Simulation summary

Formula & Case & Functional & Remark & Minimum removal energy over the sites sampled, any ligands coming from the surface [eV] \\
\hline
clean Ru(0001) surface after uptake of 23.8 F atoms/nm² & removal of one surface atom as RuF2(g), 0.76 nm² cell & r²SCAN+rVV10 & not checked against measurements; a rebuilt layer, which a real surface needn't reach; an upper bound & 3.85 \\
H/Si(111), coverage 5.2 H nm⁻², adsorbed on the clean 2×2 adatom/rest-atom reconstruction & removal of one surface atom as SiH(g), 1.53 nm² cell & r²SCAN+rVV10 & not checked against measurements; a rebuilt layer, which a real surface needn't reach; an upper bound & 5.09 \\
initially bare Si0.5Ge0.5(100), with buckled dimers (p(2×2)), after adsorbing 4.9 Br per nm² & removal of one surface atom as GeBr(g), 1.23 nm² cell & HSE06//r²SCAN+rVV10 & not checked against measurements; an upper bound; one random arrangement of the alloy & 4.69 \\
clean Cu(110) surface after uptake of 2.8 S atoms/nm² & removal of one surface atom as Cu(g), 0.72 nm² cell & RPBE//r²SCAN+rVV10 & not checked against measurements; an upper bound & 3.23 \\
bare RuAl(110) following bromine adsorption, 8.0 × 10¹⁴ cm⁻² Br added & removal of one surface atom as AlBr3(g), 1.00 nm² cell & rev-vdW-DF2//r²SCAN+rVV10 & not checked against measurements; an upper bound; r2SCAN+rVV10's magnetism here may be an artefact & 4.08 \\
originally adsorbate-free Ge(100) with buckled dimer rows in p(2×2) order, with 0.8 O nm⁻² added by adsorption & removal of one surface atom as Ge(g), 1.28 nm² cell & r²SCAN+rVV10 & not checked against measurements; a rebuilt layer, which a real surface needn't reach; an upper bound & 4.31 \\
HF-treated amorphous InGaZnO₄ (bare before treatment, 12.0 HF/nm² adsorbed) & removal of one surface atom as ZnF2(g), 1.16 nm² cell & HSE06//r²SCAN+rVV10 & not checked against measurements; a rebuilt layer, which a real surface needn't reach; an upper bound; one patch of a glass that a learned potential made & 2.63 \\
initially bare TiN(100), after adsorbing 16.8 F per nm² & removal of one surface atom as NF3(g), 0.71 nm² cell & r²SCAN+rVV10 & not checked against measurements; a rebuilt layer, which a real surface needn't reach; an upper bound; the slab may be too thin & 15.90 \\
clean Pt(110) surface after uptake of 13.8 Cl atoms/nm² & removal of one surface atom as PtCl3(g), 0.87 nm² cell & rev-vdW-DF2//r²SCAN+rVV10 & not checked against measurements; a rebuilt layer, which a real surface needn't reach; an upper bound & 2.60 \\
hydroxylated α-Al2O3(0001), with 15.3 bridging OH per nm², after adsorbing 5.8 HF per nm² & removal of one surface atom as AlF3(g), 1.37 nm² cell & RPBE//r²SCAN+rVV10 & not checked against measurements; a rebuilt layer, which a real surface needn't reach; an upper bound & 2.67 \\
initially bare InP(110), after adsorbing 12.2 Cl per nm² & removal of one surface atom as PCl3(g), 1.47 nm² cell & r²SCAN+rVV10 & not checked against measurements; a rebuilt layer, which a real surface needn't reach; an upper bound & 2.18 \\
4H-SiC(0001), with one H on each top Si atom, after adsorbing 3.1 HCl per nm² & removal of one surface atom as SiH2Cl(g), 0.98 nm² cell & HSE06//r²SCAN+rVV10 & not checked against measurements; a rebuilt layer, which a real surface needn't reach; an upper bound; on the hexagonally stacked one of this polytype's two terraces & 2.62 \\
HBr-treated amorphous HfO₂ (bare before treatment, 5.0 HBr/nm² adsorbed) & removal of one surface atom as H2O(g), 1.20 nm² cell & HSE06//r²SCAN+rVV10 & not checked against measurements; a rebuilt layer, which a real surface needn't reach; an upper bound; one patch of a glass that a learned potential made & 0.82 \\
restructured amorphous SiO₂ bearing OH groups, of which 4.1 per nm² have been replaced with chlorine & removal of one surface atom as SiCl4(g), 1.45 nm² cell & RPBE//r²SCAN+rVV10 & not checked against measurements; a rebuilt layer, which a real surface needn't reach; an upper bound; one patch of a glass that a learned potential made & 7.23 \\
clean Al(100) surface after uptake of 9.4 Cl atoms/nm² & removal of one surface atom as AlCl3(g), 1.27 nm² cell & rev-vdW-DF2//r²SCAN+rVV10 & not checked against measurements; a rebuilt layer, which a real surface needn't reach; an upper bound & 1.12 \\